vdW-DF-cx predicts that orthorhombic Pb2SnSe2Te (100) [No. 44] (8.7-Å-thick slab) has a conduction band minimum below the vacuum level of 4.00 eV.
PBE+D3(BJ) predicts that a sheet of Bi3SbSeTe5 [Cm] (1 layer) (remark: doubtful) has a conduction band minimum below the vacuum level of 4.26 eV.
PBE0@PBE gives a 2D sheet of trigonal GeH [No. 164] (N = 3 layers) a conduction band minimum below the vacuum level of 3.00 eV.
DFT (r2SCAN) predicts that the (010) surface of Sc3AlN4 [C2/m] (7.7 Å film) has a conduction band minimum below the vacuum level of 2.64 eV.